Calculated properties

Si dangling bond (backed by one Ge, one O and one Si) near the interface of HfO2/SiO2 on Si0.75Ge0.25(001) strained to Si, 0.6 Å into the Si0.75Ge0.25 from interface 1, the upper (001) face of Si0.75Ge0.25 against SiO2, total charge +1, reaction: Si-H + H on an anion → bare Si + H2 | HISS (remark: one path at one site in one model; the same calculation in HSE06 missed its lab check) | energy of the transition state relative to the neutral dangling bond alone, H2 in the gas and a hole at the valence edge of Si0.75Ge0.25: -0.05 eV | energy of the final state relative to the neutral dangling bond alone, H2 in the gas and a hole at the valence edge of Si0.75Ge0.25: -0.30 eV
SiO2 on fully strained Si0.75Ge0.25(001) (a_∥ = a_Si), Si dangling bond (backed by two Si and one Ge, a model of the Pb1 centre) near the interface, 1.0 Å into the Si0.75Ge0.25 from interface 1, total charge +1, reaction: Si-H + H in a bond of the channel → bare Si + H2 | HSE06 (remark: one path at one site in one model; the H2 is bound to the site; this method missed its lab check) | energy of the transition state relative to the neutral dangling bond alone, H2 in the gas and a hole at the valence edge of Si0.75Ge0.25: 0.80 eV | energy of the final state relative to the neutral dangling bond alone, H2 in the gas and a hole at the valence edge of Si0.75Ge0.25: 0.31 eV